Simulation summary

Q: What does r2SCAN on r2SCAN+rVV10 geometries give for a surface Al atom (bonded to H and 3 O; 0.6 Å above the adsorbate-free surface's top heavy atom) beside reacted trisilylamine (split into H8NSi3 (on Al and O) and H (on Al)) on bare alpha-Al₂O₃ (0001) (coverage = 0.73/nm2) (remark: other products may be lower)?
A: The Al Bader charge (ground state) is 2.41 e and the Bader charge of Al with the core hole (hole charge included) is 2.73 e.